Simulation summary

compound	space group	case	theory	remark	result
HgPbS2	No. 115	under 0.5 GPa pressure	HSE06 hybrid DFT	-	computed electronic band gap 1.20 eV
Nb2WMo	No. 99	-	HSEsol	-	mean atomic volume 16.2 Å³ per atom
LaPtCu4	No. 187	-	TM	-	formation energy per atom -0.30 eV per atom
In2AlP2As	Cm	-	mBJ	-	electron effective mass m* 0.14 m0
CTi2	No. 164	-	HSE06 hybrid DFT	doubtful: it includes the strain energy of another functional's geometry	formation energy per atom -0.75 eV per atom
Na3Au3H4F2	No. 8	-	GGA-PBEsol	-	electron effective mass m* 0.39 m0
Cu2ZnSiSSe3	Cm	-	r2SCAN meta-GGA	-	lowest zone-centre optic mode frequency (negative when imaginary) 68.46 cm-1
Ge5Si2C	P3m1	-1.5% uniaxial strain along [11-20]	SCAN	-	N(E) within ~0.2 eV of E_F 0.066 states/eV per atom
BaAg3Ge	No. 107	-	HISS	-	lowest zone-centre optic mode frequency (negative when imaginary) 10.00 cm-1
Pt5In	No. 12	-	r2SCAN meta-GGA	-	a 4.883 Å; b-axis length 8.560 Å; cell length c 4.844 Å; ρ 18.96 g/cc; ⟨d_NN⟩ 2.804 Å; average distance from In to its 12 nearest neighbors 2.828 Å
Ac2SeSBr2	No. 115	-	PET-OMat-S (machine-learned potential)	-	single-crystal elastic constant C44 7.23 GPa; ν (Hill average) 0.372; v_L (polycrystal) 3.157 km/s; polycrystalline shear wave velocity 1.425 km/s; Debye temperature Θ_D from the average sound velocity 148.4 K
magnesium titanate	No. 36	-	GGA-PBEsol	doubtful	electron effective mass m* 2.04 m0